LaRh4O8 (R-3m, #166)
functional: r²SCAN
V/N: 14 Å3/atom